O-doped wurtzite GaN with O on 12.5% of anion sites and charge-compensating vacancies on 4.17% of cation sites, relaxed lattice, Ga₄₆N₄₂O₆ simulation cell, single ferroelectric domain
functional: LDA
remark: not checked against measurements
e33: 0.83 C m⁻²
e31: -0.47 C m⁻²
e15: -0.33 C m⁻²
effective e31 of a clamped film: -0.67 C m⁻²